Calculated properties

Compound, System, Theory, Remark, Result
Ag_i in amorphous W39Si23N38, "largest-void insertion with ionic relaxation, mean of the per-site values", RPBE on r2SCAN geometries, "the same calculation in r2SCAN missed its lab check; a learned potential made the glass; an estimate, as the glass settled further at some sites; some hops end in hardly any well; single hops understate the barrier to diffusion", solution energy at the easiest hop's saddle (against bulk Ag) 2.87 eV
Ga_i in amorphous NbN, "largest-void insertion with ionic relaxation, mean of the per-site values", r2SCAN, "this method missed its lab check; a learned potential made the glass; other atoms move most in some hops; an estimate, as the glass settled further at some sites; single hops understate the barrier to diffusion", solution energy at the easiest hop's saddle (against bulk Ga) 3.20 eV
an extra Ti atom in amorphous Ti47N33O20, "relaxed from the largest voids, mean over sites", PBEsol on r2SCAN geometries, the same calculation in r2SCAN missed its lab check; a learned potential made the glass; single hops understate the barrier to diffusion, solution energy at the easiest hop's saddle (against bulk Ti) 0.20 eV
an extra Na atom in amorphous Ta50Si20N30, "relaxed from the largest voids, mean over sites", RPBE on r2SCAN geometries, "the same calculation in r2SCAN missed its lab check; a learned potential made the glass; some hops don't start from their lowest state; an estimate, as the glass settled further at some sites; single hops understate the barrier to diffusion", solution energy at the easiest hop's saddle (against bulk Na) 3.19 eV
Ga_i in amorphous Pd80Si20, "largest-void insertion with ionic relaxation, mean of the per-site values", RPBE on r2SCAN geometries, not checked against measurements; a learned potential made the glass; other atoms move most in some hops, solution energy at the easiest hop's saddle (against bulk Ga) -0.16 eV